r2SCAN run on La2AgZn2 (C2/m) finished: ε″ (interband, 0.5 eV) = 90, ε″ (interband, 0.75 eV) = 64, ε″ (interband, 1 eV) = 45, ε″ (interband, 1.25 eV) = 34, ε″ (interband, 1.5 eV) = 26, ε″ (interband, 2 eV) = 17
r2SCAN run on ordered Ba0.5Ca0.5Si (Amm2) finished: ε″ (interband, 3 eV) = 12, ε″ (interband, 5 eV) = 5.8